DFT results

Q: What does DFT-LDA give for NbMoSSe₃ (P3m1, no. 156)?
A: The density of states within about 0.2 eV of the Fermi energy is 0.488 states/eV per atom.

Task: estimate the r²SCAN+D3(BJ) result for Cd₂GeZnSe₄ (Amm2, no. 38) (at 6 GPa).
Answer: density of states within about 0.2 eV of the Fermi energy 0.119 states/eV per atom